First-principles data

## wurtzite MgSe
ωB97X results
calculated band gap: 8.03 eV
experimental value: MgSe (zinc blende, F-43m): band gap = 4.05 eV (300 K)

## K2NiF4-type Sr₂VO₄, +3% equibiaxial strain in (001), other strain components zero
DFT-PBEsol results
density of states within about 0.2 eV of the Fermi level: 0.425 states/eV per atom
spin polarisation near the Fermi level: 84.76 %
largest spin moment on one atom: 0.651 μB
energy relative to the unstrained cell: 23.25 meV/atom
mean in-plane stress, positive in tension: 8.564 GPa

## CdSn₃O₄ [Pmm2]
r2SCAN+rVV10 results
lowest optical phonon at the zone centre (negative if imaginary): 75.25 cm⁻¹

## SrTaN₂ [R3̄m]
DFT-HSE06 results
volume: 13.0 Å³/atom

## CsMgAgTe2 [Cmme]
SevenNet-0 (machine-learned potential) results
remark: without LO-TO splitting
highest zone-center phonon frequency: 255 cm-1

## GaAlIn₂SbAs₃ [Pmm2]
DFT-HSE06 results
remark: without LO-TO splitting
highest zone-center phonon frequency: 337 cm-1

## Ge₃Si₂ [R3̄m], +1.5% isotropic strain within the (0001) plane
GFN1-xTB (tight binding) results
energy relative to the unstrained cell: 4.858 meV/atom
mean in-plane stress, positive in tension: 2.161 GPa

## InCdVBr₆ [P312], with the lattice vectors of InMnVBr₆
DFT-r2SCAN results
net magnetic moment: 0.24 μB/atom

## InGa₂BSb₃P [Cm], -1% isotropic strain within the (010) plane
CAM-B3LYP results
volume: 24.8 Å³/atom

## ScZr₂Al [P4/mmm]
DFT-r2SCAN results
resistivity times mean free path, ρλ (along c): 14.29 10⁻¹⁶ Ω m²

## Sc₃S₄ [I4/mmm], +0.8% isotropic strain within the (100) plane
BEEF-vdW results
volume: 20.2 Å³/atom

## BSi₂As [I4̄2d]
MACE-MPA-0 (machine-learned potential) results
shear modulus (Hill average): 43.44 GPa
Young's modulus (Hill average): 110.1 GPa
elastic constant C11: 114.0 GPa
elastic constant C12: 55.27 GPa
elastic constant C13: 60.94 GPa
elastic constant C33: 127.8 GPa

## Ti2Bi5Se12 [C2/m]
DFT-HSE06 results
density of states within about 0.4 eV of the Fermi level: 0.308 states/eV per atom

## Cu₂SnS₃ [Cc], uniaxial strain ∥ [001]: +1%
MACE-MPA-0+D3(BJ) (machine-learned potential) results
remark: without LO-TO splitting
highest zone-center phonon frequency: 348 cm-1

## CuIn₂ [Fm3̄m]
DFT-PBEsol results
volume: 20.4 Å³/atom

## Au2ZnSnS3Te [Cm]
WC results
volume: 24.2 Å³/atom